crystal & space group & case & method & remark & isotropic hf interaction constant a of ⁶⁹Ga [MHz] & Ga-69 dipolar hyperfine constant A_dip (A∥ = A_iso + 2A_dip) [MHz] \\
\hline
wurtzite GaN & P63mc & Mn on Ga's site next to interstitial F, charge +2, spin 1/2, about Cs symmetry, nucleus: Ga with 4 N at 1.93 to 2.00 Å, 3.21 Å from the atom with the most spin, mean of 2 alike & r2SCAN on HSE06 geometries & may be spin-contaminated; the isotropic part lacks core polarization; in a test radical the isotropic part was over 25% off the all-electron value & 25.0 & 1.27 \\